Computed values

| compound | symmetry | system | functional | result |
|---|---|---|---|---|
| tetragonal Ga₂TeSe₄ | I4/m | - | HSEsol | E_f -0.51 eV/atom |
| Y3Ga5O12 | Ia-3d | interstitial Li | r2SCAN, against HSE06's band edges | donor level below the CBM 0.42 eV; ionization energy of the deepest defect level, measured from the nearer band edge 0.42 eV |
| Ta2VS6 | Cm | - | r2SCAN+rVV10 | area-normalized exfoliation energy 21.6 meV/Å² |
| orthorhombic Ni₅IrIn₃Pb₃ | Pmm2 | - | r²SCAN | E_f -0.06 eV/atom |
| TiTaSnC | P63mc | - | r²SCAN | shear modulus 80 GPa; modulus of elasticity in tension 207 GPa |
| orthorhombic Ag₂GeTeS₂ | Imm2 | - | r2SCAN+rVV10 | net magnetic moment μ 0.00 μ_B/atom |
| YZrSn | P4/nmm | (001) surface | r2SCAN+rVV10 | surface energy per unit area 0.89 J/m2 |
| hexagonal YNbN₂ | P6₃/mmc | - | HSE | volume per atom 12.0 Å³ per atom |
| Sr4CuGa3 | Pmm2 | - | r²SCAN | volume per atom 30.5 Å³ per atom |
| (001) tetragonal CaLa₂Rh₄Ge₃ surface | P-4m2 | slab: large | RPBE | DFT-RPBE adsorption energy E_ads of S -2.027 eV |
| rhombohedral Ac₂TeSe | R-3m | - | r2SCAN+rVV10 | E_f -1.97 eV/atom |
| orthorhombic HfIr₂ | Cmmm | - | GGA-PBEsol | shear modulus 133 GPa; modulus of elasticity in tension 342 GPa |
| (110) orthorhombic Sc₄NiCuSi₆ surface | Fmm2 | without spin polarization | r²SCAN | surface energy per unit area 1.33 J/m2 |
| BiGeTe3 | R-3 | - | HSE | calculated E_gap 0.83 eV |
| LiSb2Te4 | R-3m | (0001) surface | r2SCAN+rVV10 | surface energy per unit area 0.17 J/m2 |
| monoclinic TlBiCu₁₆Hg₆Ge₈S₃₂ | Cm | without spin polarization | r2SCANh | calculated E_gap 1.23 eV |